Simulation summary

At the HSEsol+SOC level, the (110) surface of Y4N2STe2 (C2/m) (11.1 Å film) (remark: doubtful: it includes the strain energy of another functional's geometry) shows a specific surface energy of 0.81 J/m2.
According to SevenNet-l3i5 (machine-learned potential), the (11-20) surface of Gd2CCl (R-3m) (5.5 Å film) has a specific surface energy of 0.84 J/m2.